DFT results

| Crystal | Symmetry | Functional | Result |
|---|---|---|---|
| Ca2Cu2In | Immm | r²SCAN | imaginary part of the dielectric constant due to interband transitions at 0.5 eV 50; imaginary part of the dielectric constant due to interband transitions at 0.75 eV 70; imaginary part of the dielectric constant due to interband transitions at 1 eV 60; imaginary part of the dielectric constant due to interband transitions at 1.25 eV 38; imaginary part of the dielectric constant due to interband transitions at 1.5 eV 17; imaginary part of the dielectric constant due to interband transitions at 2 eV 8.0 |
| RuNi2ScB | P4/mmm | r²SCAN | imaginary part of the dielectric constant due to interband transitions at 0.5 eV 33; imaginary part of the dielectric constant due to interband transitions at 0.75 eV 42; imaginary part of the dielectric constant due to interband transitions at 1 eV 39; imaginary part of the dielectric constant due to interband transitions at 1.25 eV 34; imaginary part of the dielectric constant due to interband transitions at 1.5 eV 29; imaginary part of the dielectric constant due to interband transitions at 2 eV 32 |
| Y2ZnAl | Fm-3m | r²SCAN | imaginary part of the dielectric constant due to interband transitions at 0.5 eV 30; imaginary part of the dielectric constant due to interband transitions at 0.75 eV 6.9; imaginary part of the dielectric constant due to interband transitions at 1 eV 7.1; imaginary part of the dielectric constant due to interband transitions at 1.25 eV 28; imaginary part of the dielectric constant due to interband transitions at 1.5 eV 32; imaginary part of the dielectric constant due to interband transitions at 2 eV 25 |
| IrMgLa2Sr | P4/mmm | r²SCAN | imaginary part of the dielectric constant due to interband transitions at 0.5 eV 46; imaginary part of the dielectric constant due to interband transitions at 0.75 eV 35; imaginary part of the dielectric constant due to interband transitions at 1 eV 26; imaginary part of the dielectric constant due to interband transitions at 1.25 eV 25; imaginary part of the dielectric constant due to interband transitions at 1.5 eV 18; imaginary part of the dielectric constant due to interband transitions at 2 eV 15 |
| Sn4Pd9Sr2 | P-3m1 | r²SCAN | imaginary part of the dielectric constant due to interband transitions at 3 eV 6.8; imaginary part of the dielectric constant due to interband transitions at 5 eV 4.9 |
| Ga2NiLa | Cmmm | r²SCAN | imaginary part of the dielectric constant due to interband transitions at 0.5 eV 39; imaginary part of the dielectric constant due to interband transitions at 0.75 eV 34; imaginary part of the dielectric constant due to interband transitions at 1 eV 28; imaginary part of the dielectric constant due to interband transitions at 1.25 eV 21; imaginary part of the dielectric constant due to interband transitions at 1.5 eV 20; imaginary part of the dielectric constant due to interband transitions at 2 eV 15 |
| RhNb14Ta | P4/mmm | r²SCAN | imaginary part of the dielectric constant due to interband transitions at 0.5 eV 75; imaginary part of the dielectric constant due to interband transitions at 0.75 eV 42; imaginary part of the dielectric constant due to interband transitions at 1 eV 27; imaginary part of the dielectric constant due to interband transitions at 1.25 eV 29; imaginary part of the dielectric constant due to interband transitions at 1.5 eV 31; imaginary part of the dielectric constant due to interband transitions at 2 eV 26 |
| AuRhV2 | P4/mmm | r²SCAN | imaginary part of the dielectric constant due to interband transitions at 3 eV 20; imaginary part of the dielectric constant due to interband transitions at 5 eV 7.5 |
| NiIrIn2 | P4/mmm | r²SCAN | imaginary part of the dielectric constant due to interband transitions at 3 eV 11; imaginary part of the dielectric constant due to interband transitions at 5 eV 10 |
| SnNbHf2 | P4/mmm | r²SCAN | imaginary part of the dielectric constant due to interband transitions at 0.5 eV 39; imaginary part of the dielectric constant due to interband transitions at 0.75 eV 35; imaginary part of the dielectric constant due to interband transitions at 1 eV 40; imaginary part of the dielectric constant due to interband transitions at 1.25 eV 30; imaginary part of the dielectric constant due to interband transitions at 1.5 eV 24; imaginary part of the dielectric constant due to interband transitions at 2 eV 20 |
| Ag5Au4Zn2 | P2/m | r²SCAN | imaginary part of the dielectric constant due to interband transitions at 3 eV 5.2; imaginary part of the dielectric constant due to interband transitions at 5 eV 3.8 |
| WAlGe | I4mm | r²SCAN | imaginary part of the dielectric constant due to interband transitions at 3 eV 14; imaginary part of the dielectric constant due to interband transitions at 5 eV 21 |
| In3ZnMg4Ba2 | P-4m2 | r²SCAN | imaginary part of the dielectric constant due to interband transitions at 3 eV 13; imaginary part of the dielectric constant due to interband transitions at 5 eV 3.3 |
| La5SrP6 | C2/m | r2SCAN+rVV10 | imaginary part of the dielectric constant due to interband transitions at 3 eV 5.3; imaginary part of the dielectric constant due to interband transitions at 5 eV 6.4 |
| Ga2Sr3Ge2 | C2/m | r²SCAN | imaginary part of the dielectric constant due to interband transitions at 3 eV 13; imaginary part of the dielectric constant due to interband transitions at 5 eV 6.8 |
| Ag4Zn2Sn | I4/mmm | r²SCAN | imaginary part of the dielectric constant due to interband transitions at 3 eV 6.5; imaginary part of the dielectric constant due to interband transitions at 5 eV 3.3 |
| PtPd2Cr | P4/mmm | r²SCAN | imaginary part of the dielectric constant due to interband transitions at 0.5 eV 136; imaginary part of the dielectric constant due to interband transitions at 0.75 eV 67; imaginary part of the dielectric constant due to interband transitions at 1 eV 39; imaginary part of the dielectric constant due to interband transitions at 1.25 eV 30; imaginary part of the dielectric constant due to interband transitions at 1.5 eV 21; imaginary part of the dielectric constant due to interband transitions at 2 eV 13 |
| Sc6AsP5 | C2/m | r²SCAN | imaginary part of the dielectric constant due to interband transitions at 0.5 eV 2.6; imaginary part of the dielectric constant due to interband transitions at 0.75 eV 0.49; imaginary part of the dielectric constant due to interband transitions at 1 eV 4.4; imaginary part of the dielectric constant due to interband transitions at 1.25 eV 16; imaginary part of the dielectric constant due to interband transitions at 1.5 eV 16; imaginary part of the dielectric constant due to interband transitions at 2 eV 14 |
| Co3V2B2 | Cmmm | r²SCAN | imaginary part of the dielectric constant due to interband transitions at 3 eV 18; imaginary part of the dielectric constant due to interband transitions at 5 eV 8.1 |
| InAu2AgMg2Y3 | Amm2 | r²SCAN | imaginary part of the dielectric constant due to interband transitions at 3 eV 8.7; imaginary part of the dielectric constant due to interband transitions at 5 eV 6.2 |
| Sn4RuLi | I4/mcm | r²SCAN | imaginary part of the dielectric constant due to interband transitions at 3 eV 24; imaginary part of the dielectric constant due to interband transitions at 5 eV 10 |
| NiNbTi | Ima2 | r²SCAN | imaginary part of the dielectric constant due to interband transitions at 0.5 eV 120; imaginary part of the dielectric constant due to interband transitions at 0.75 eV 82; imaginary part of the dielectric constant due to interband transitions at 1 eV 62; imaginary part of the dielectric constant due to interband transitions at 1.25 eV 44; imaginary part of the dielectric constant due to interband transitions at 1.5 eV 38; imaginary part of the dielectric constant due to interband transitions at 2 eV 24 |
| Au2Mg3Sr2 | C2/m | r²SCAN | imaginary part of the dielectric constant due to interband transitions at 0.5 eV 74; imaginary part of the dielectric constant due to interband transitions at 0.75 eV 62; imaginary part of the dielectric constant due to interband transitions at 1 eV 38; imaginary part of the dielectric constant due to interband transitions at 1.25 eV 22; imaginary part of the dielectric constant due to interband transitions at 1.5 eV 16; imaginary part of the dielectric constant due to interband transitions at 2 eV 14 |
| Al8Ir2Rh | Immm | r²SCAN | imaginary part of the dielectric constant due to interband transitions at 3 eV 16; imaginary part of the dielectric constant due to interband transitions at 5 eV 12 |